DFT results

free-standing (111) slab of polar orthorhombic (Pca21) HfO₂ with 5 cation layers, 1 N on O sites at the positive face and as many added H⁺ at the negative face per 45 Å² cell, polar c axis / PBEsol on r²SCAN+rVV10 geometries (remark: not checked against measurements; sensitive to the arrangement of H) / vacuum level offset ΔE_vac (positive polar face minus negative polar face): 0.46 eV
free-standing (111) slab of polar orthorhombic (Pca21) ZrO₂ with 3 cation layers, polarization along c, per 46 Å² cell: 4 H₂O on each side, 1 H⁺ removed from the positive side and added to the negative side / HSE06 on r²SCAN+rVV10 geometries (remark: not checked against measurements; some molecules are loosely bound and turn easily; sensitive to the arrangement of H) / vacuum level offset ΔE_vac (positive polar face minus negative polar face): 0.73 eV